AlSb [F-43m], tin-for-antimony substitution (Sn_Sb), defect charge of -1; HSE06 hybrid DFT; interatomic separation r(Sn-Al) for the 4 Al atoms closest to Sn: 2.62 Å; Sn–Al bond-stretching force constant (4 nearest Al neighbours): 6.2 eV/Å²
H-covered Ge(110), reaction SnCl2(g) + H* → SnHCl2* (insertion in a surface bond) at a surface Ge atom, 1.36 nm² cell; transition-state theory on HSE06-D3(BJ)//r2SCAN+rVV10 (remark: not checked against measurements); log10(rate/s⁻¹) per free site from the gas at 1 Torr, 300 °C: -5.2; log10(rate/s⁻¹) per free site from the gas at 1 Torr, 400 °C: -4.2; log10(rate/s⁻¹) per free site from the gas at 1 Torr, 500 °C: -3.5; log10 of the rate constant in s⁻¹ from the adsorbed state at 300 °C: -0.3; log10 of the rate constant in s⁻¹ from the adsorbed state at 400 °C: 1.6; log10 of the rate constant in s⁻¹ from the adsorbed state at 500 °C: 3.1
yttrium-doped ZrO2, monoclinic P21/c polymorph, 6.25% cation-site substitution, 1.56% of O sites vacant as compensation, film constrained in plane to the (001) net of the polar phase, biaxially strained by -3%, own lowest-energy orientation, alloy modeled by one Zr30Y2O63 SQS; r2SCAN+rVV10; density (ρ): 5.944 g cm⁻³; effective IR-active phonon frequency: 363 1/cm
diamond cubic Si [Fd-3m], B on Si's site next to Te on Si's site, charge +1, atom: Te with 1 B at 2.40 Å and 3 Si at 2.63 Å, part of the defect; HSE06 ΔSCF on r2SCAN geometries (remark: such values missed their lab check, which had only other elements; one k-point can split like atoms by about 0.3 eV); Te 3d core-level shift with respect to Te_Si in the +2 charge state: -0.33 eV
gas-phase oxidative addition Ru(PhEt) + NH3 → RuH(PhEt)(NH2), PhEt: ethylbenzene; r2SCAN-D4//ωB97X-D3(BJ) (ωB97X-V for some structures) (remark: the same calculation in ωB97M-V missed its lab check on transition metals' reaction enthalpies); reaction enthalpy ΔHr (298 K): -197.9 kJ mol⁻¹
surface reaction SiCl3CH2CHCH2_ads → CH2CHCH2_ads + SiCl3_ads on CoSi2(111), Si termination; optB88-vdW//rev-vdW-DF2 (remark: the same calculation in rev-vdW-DF2 missed its lab check); forward barrier Ea,fwd, referenced to the adsorbed reactant: 1.44 eV; transition-state level on the energy profile, with the gas-phase reactant as zero: 0.73 eV
pseudomorphic Fe/Os(0001); RPBE (remark: the same calculation in r2SCAN+rVV10 missed its lab check on wetting); energy per atom to add ML 1, referenced to strain-free bulk metal (negative if wetting): 0.03 eV; ΔEf (ML 2) per atom vs. unstrained bulk metal: -0.01 eV; ΔEf (ML 3) per atom vs. unstrained bulk metal: 0.17 eV; Δγ = (EML/sub − E_sub − N E_bulk)/A: 0.07 J m⁻²; Eb per atom at 1 ML vs. free atoms (positive = bound): 4.24 eV; energy per film atom to move the first monolayer from on top of the substrate to just below its top layer: 0.24 eV
polar orthorhombic (Pca21) ZrO2 with La on 12.5% of the cation sites and compensating vacancies on 3.12% of the O sites, fully relaxed Zr28La4O62 supercell, one special quasi-random structure; r2SCAN meta-GGA (remark: not checked against measurements; the polar phase is strongly distorted); polycrystalline bulk modulus in the Hill approximation: 182 GPa; Hill average of the shear modulus, μH: 79 GPa
rutile-type TiO2 with 4 Ge substituted for Ti per 8 formula units, one SQS supercell relaxed to zero stress, Cm symmetry, parent rutile axes, a ≤ b; GGA-PBEsol (remark: not checked against measurements; the cell is polar, so this may be a frozen ferroelectric's response; undoped rutile TiO2 comes out much too soft; includes local shifts around the defects); point-charge polarization with formal ionic charges: 5.8 μC/cm2
unsupported (011) nanosheet comprising 12 cationic layers of orthorhombic Pbcn-ZrO2, indices based on a 5.0 × 5.6 × 5.2 Å unit cell, bare surfaces; one-shot HSE06 on r2SCAN+rVV10 orbitals and geometries (remark: not checked against measurements; the Pbcn crystal isn't quite a minimum; the film left that phase as it relaxed, and what it became depends on the search); surface excess energy per unit area relative to the parent crystal, averaged over both sides: 1.542 J m⁻²; ΔE vs. bulk monoclinic (P21/c): 416.8 meV per cation
amorphous phase of In-Ga-Zn-O with 4:2:3 cation stoichiometry, O atom (bonded to 2 In and 1 Ga; 2.62 Å from the defect) at an O vacancy holding two H (charge +2; as one H on metal and a hydroxyl; the missing O was bonded to 1 In, 1 Ga and 2 Zn; nearest metals Ga at 1.8 Å, Zn at 2.1 Å, In at 2.5 Å, Zn at 2.9 Å and Zn at 3.5 Å); r2SCAN meta-GGA (remark: such values missed their lab check; a learned potential made the glass); ¹⁷O quadrupole coupling constant (C_Q): -4.22 MHz; quadrupole asymmetry parameter η: 0.84
CHCCHCHCC(ads) → CHCCH(ads) + CHCC(ads) on PtSi(011) with Si termination, axes b < a < c; rev-vdW-DF2 (remark: this method missed its lab check); forward barrier Ea,fwd, referenced to the adsorbed reactant: 2.23 eV
hexagonal WC [P-6m2], averaged over orientations, single crystal with fully diffuse surfaces; r2SCAN+SOC + a Boltzmann size-effect model (remark: not checked against measurements; its bulk resistivity comes from a calculation that missed its lab check); 295 K resistivity of a 5 nm-thick film: 44.5 uOhm cm; 295 K resistivity of a 10 nm-thick film: 31.0 uOhm cm; 295 K resistivity of a 20 nm-thick film: 23.3 uOhm cm; 295 K resistivity of a 50 nm-thick film: 18.3 uOhm cm
reaction Rh(cod)(Cp)* + O* → Rh(cyclo[CH2CH2CHCHCH2CHCHCH])(Cp)* + OH* on Rh(111), cod: 1,5-cyclooctadiene; harmonic transition-state theory on r2SCAN+rVV10//rev-vdW-DF2 (remark: the same calculation in rev-vdW-DF2 missed its lab check on barriers; DFT didn't follow the whole path; the slab's lower magnetic state isn't used); log10 k_fwd (s⁻¹ per site, unit coverages) at 200 °C: -0.5; log10 k_fwd (s⁻¹ per site, unit coverages) at 300 °C: 1.8; log10 k_fwd (s⁻¹ per site, unit coverages) at 400 °C: 3.4
LaIrSi [P2_13], crystal structure from r2SCAN; HSE06 + Boltzmann transport with a constant mean free path (remark: the same calculation in r2SCAN missed its lab check); ordinary RH at 295 K (low-field limit, negative if electron-like): 9.15 ×10⁻¹⁰ m³/C
the gas-phase oxidative addition Ru(C6H6) + CH3OH → RuH(C6H6)(CH3O); PBE0-D3(BJ)//ωB97X-D3(BJ) (ωB97X-V for some structures) (remark: the same calculation in ωB97M-V missed its lab check on transition metals' reaction enthalpies); reaction enthalpy ΔHr (298 K): -148.7 kJ mol⁻¹
α-cristobalite SiO2(101) with 4.9 single silanols per nm², C atom (in C6H19BHfN3O2; bonded to 3 H and N; one of 6 alike) of the adsorbed product of the step B-O-H* + Hf(NMe2)4 → B-O-Hf(NMe2)3* + HNMe2 (earlier: BCl3 binds at O-H and loses Cl as HCl, then H2O replaces the grafted group's Cl with OH, releasing HCl (twice)), coverage 0.61 per nm²; r2SCAN on r2SCAN+rVV10 geometries (remark: the product may have lower forms); C Bader charge (ground state): 0.39 e; Bader charge of C with the core hole (hole charge included): -0.72 e; adsorbate Bader electron gain in the core-hole state (overstates charge transfer): 0.08; spread of the C 1s initial-state shifts across like atoms (highest minus lowest): 0.38 eV
an isolated pair of neutral C and La atoms, lowest electronic state found, relative to the separate atoms; scalar-relativistic ωB97M-V (remark: not checked against measurements); two-body interaction energy at 1 Å separation: 56.02 eV; two-body interaction energy at 1.1 Å separation: 32.63 eV; two-body interaction energy at 1.2 Å separation: 17.59 eV; two-body interaction energy at 1.3 Å separation: 8.201 eV; two-body interaction energy at 1.4 Å separation: 2.475 eV; two-body interaction energy at 1.5 Å separation: -0.985 eV
surface-bound SiH3 on the mixed Ni/Si-terminated (111) plane of NiSi, supercell area of 1.16 nm²; rev-vdW-DF2 (remark: not checked against measurements); mean reaction energy per adsorbate for forming the adlayer from SiH4(g) and H2(g), at 0.9 nm⁻²: -0.88 eV; mean reaction energy per adsorbate for forming the adlayer from SiH4(g) and H2(g), at 2.6 nm⁻²: -0.87 eV; mean reaction energy per adsorbate for forming the adlayer from SiH4(g) and H2(g), at 3.5 nm⁻²: -0.81 eV; mean reaction energy per adsorbate for forming the adlayer from SiH4(g) and H2(g), at 4.3 nm⁻²: -0.76 eV; mean reaction energy per adsorbate for forming the adlayer from SiH4(g) and H2(g), at 5.2 nm⁻²: -0.70 eV; mean reaction energy per adsorbate for forming the adlayer from SiH4(g) and H2(g), at 6.0 nm⁻²: -0.59 eV
missing oxygen atom in amorphous Ga-Zn oxide with an Ga-to-Zn atomic ratio of 1:5, model 7 (150 atoms/cell); HSE06 + transition-state theory with r2SCAN prefactors (remark: a learned potential made the glass; not checked against measurements; corrected for the glass's own relaxation); log10 of the defect diffusion coefficient in cm²/s for charge state +2 at 100 °C: -21.2; log10 of the defect diffusion coefficient in cm²/s for charge state +2 at 200 °C: -17.1; log10 of the defect diffusion coefficient in cm²/s for charge state +2 at 300 °C: -14.3; log10 of the defect diffusion coefficient in cm²/s for charge state +2 at 400 °C: -12.4
amorphous form of Ga2O3, O atom (bonded to 3 Ga; 2.50 Å from the defect) at an O vacancy (charge +2; the missing O was bonded to 3 Ga; nearest metals Ga at 1.8 Å, Ga at 2.2 Å, Ga at 2.4 Å, Ga at 2.4 Å and Ga at 3.2 Å); HSE06 on r2SCAN geometries (remark: such values missed their lab check; a learned potential made the glass; includes a lasting rearrangement of the glass); ¹⁷O quadrupole coupling constant (C_Q): 4.64 MHz
interstitial F in amorphous In-Ga-O with an In/Ga atomic ratio of 1/1, charge -1, as a fluoride ion, with F bonded to In at 2.17 Å, Ga at 2.24 Å, In at 2.62 Å; r2SCAN meta-GGA (remark: a learned potential made the glass); wavenumber of the highest harmonic normal mode of the defect in a frozen host: 335 1/cm; atoms-in-molecules (AIM) charge on that fluorine atom: -0.81 e
HfF4 (100) surface, reaction Hf(CF3COO)2* + F* + CF3COOH(g) → Hf(CF3COO)3* + HF(g) at a top Hf atom (originally bonded to 6 F), 1.52 nm² supercell; ωB97M-V//r2SCAN+rVV10 (remark: not checked against measurements); reaction energy for uptake of the ligand: -0.58 eV
dissociation of adsorbed WOI2 into adsorbed WI2 and O on W(110); RPBE//rev-vdW-DF2 (remark: this method puts whole depositions too far uphill; a bond is so stretched that an adsorbate may be little more than its pieces); ΔE of reaction with adsorbates at infinite separation: -0.49 eV